α-cristobalite SiO2(101) slab bearing 4.9 NH2 per square nanometer of surface, band of the N-H stretch of weakly hydrogen-bonded NH2 bonded to Hf and Si (the higher in wavenumber of 2 such; one mode per cell) at the reacting site after the step N-H* + Hf(NEtMe)4 → N-Hf(NEtMe)3* + HNEtMe, 1.6 nm² per periodic cell; PBEsol (remark: not checked against measurements; one of several forms of this termination; the product may have lower forms; rough, from few k-points); infrared intensity (per cell, summed over both in-plane directions): 76 km/mol
H-passivated Si(100)-2×1 surface made up of H–Si–Si–H dimers, band of the C-C stretch of CH3 bonded to C (mixed with the C-C stretch of CH2 bonded to C and Si; one mode per cell) at the reacting site after the step Si-H* + Si(nPr)Cl3 → Si-Si(nPr)Cl2* + HCl, 1.2 nm² per periodic cell; PBEsol (remark: not checked against measurements; the product may have lower forms); infrared intensity (per cell, field normal to the surface): 0.0 km/mol